Calculated properties

1. L12 Au₃Ni in #221: MACE-MPA-0 (machine-learned potential) average volume per atom 16.3 Å³ per atom
2. In₆GaNAs₆ in #160: PBEsol heat of formation -0.01 eV atom⁻¹
3. Pt₆CdAg₃ in #6, biaxially strained by +2.25% in the (010) plane, cell otherwise fixed: r2SCAN+SOC density of electronic states g(E) within roughly 0.2 eV on either side of the Fermi level 0.570 states/eV per atom
4. BaCaHg₂Al₂ in #164: HSE06 average volume per atom 27.1 Å³ per atom
5. SrMnIrP2 in I-4m2: PBEsol elastic stiffness coefficient c33 85.39 GPa, elastic stiffness coefficient c44 45.01 GPa, ν_H 0.253, polycrystalline longitudinal sound velocity 4.701 km/s, transverse elastic wave velocity in the polycrystal 2.704 km/s, Debye temperature from elastic constants 346.2 K
6. IrCuAl₂ in #187: SOGGA11 softest optical mode frequency at q = 0 (negative if unstable) 69.39 cm⁻¹
7. SrCu₂In₂ in #139: LDA average volume per atom 20.7 Å³ per atom
8. stannite Cu2HgSiTe4 in I-42m, +3% biaxial strain in the (110) plane: r²SCAN average volume per atom 29.1 Å³ per atom
9. CuAg₂C₃N₃SeS₂ in #8: LDA heat of formation 0.23 eV atom⁻¹
10. MoPd₃ in #166, shear strain of +6.75% between the [11̄00] and [112̄0] directions: PBEsol density of electronic states g(E) within roughly 0.2 eV on either side of the Fermi level 0.960 states/eV per atom, Fermi velocity averaged over the Fermi surface 4.123 10⁵ m/s, E_strain 10.44 meV per atom, τ 3.782 GPa
11. wurtzite zinc sulfide, (101̄0) in-plane biaxial strain of +2%: vdW-DF-cx E_strain 6.285 meV per atom, mean in-plane stress σ_∥ (positive = tensile) 2.442 GPa
12. CaMg₃O₄ in #65: HSE06 a-axis lattice constant 6.190 Å, cell length b 8.740 Å, length of lattice vector c 3.087 Å, ρ_calc 3.519 g/cm³, average nearest-neighbor distance 2.148 Å, avg. distance from Mg to its 6 NNs 2.161 Å
13. Ti₃MoC₂N₂ in #99: PET-OMAD-S (machine-learned potential) (remark: without LO-TO splitting) highest Γ-point phonon frequency 672 cm⁻¹
14. NbCu₂Zn₃ in #123: AM05 density of electronic states g(E) within roughly 0.2 eV on either side of the Fermi level 0.367 states/eV per atom
15. Rb2Sc2F4BrCl3 in I4mm: HSE06 (remark: doubtful) hole effective mass (harmonic mean over directions) 2.098 m0
16. PdSnSb in #216: PBEsol (remark: without LO-TO splitting) highest Γ-point phonon frequency 130 cm⁻¹
17. Be₂SnSiAs₄ in #82, (110) in-plane biaxial strain of +0.8%: GW (G₀W₀@r2SCAN) computed E_g 1.32 eV
18. CaCdSi in #129: r²SCAN (remark: doubtful) electron-phonon resistivity at 300 K 78.6 μΩ·cm
19. RaSrSe₂ in #166: PBEsol (remark: doubtful: two programs disagree under PBEsol) hole effective mass (harmonic mean over directions) 0.496 m0
20. Y₄Se₃OF₄ in #107: r²SCAN (remark: doubtful) hole effective mass (harmonic mean over directions) 2.468 m0
21. magnesium titanate in #12: PBEsol (remark: doubtful) average electron effective mass 1.57 m0
22. Zn₂Cd₂Se₃Te in #6: PBEsol average volume per atom 26.5 Å³ per atom
23. VHfCN in #119: HSE06 density of electronic states g(E) within roughly 0.2 eV on either side of the Fermi level 0.311 states/eV per atom
24. AlB₂P₃ in #156, -1.5% [0001] uniaxial strain: PBEsol average volume per atom 14.1 Å³ per atom